With DFT-PBE, we obtain for Li4S3O (space group No. 156) (remark: doubtful: the cell and its end members may not have kept one structure) a LiO–LiS mixing energy (P63/mmc endmembers as reference) of 45.68 meV/atom.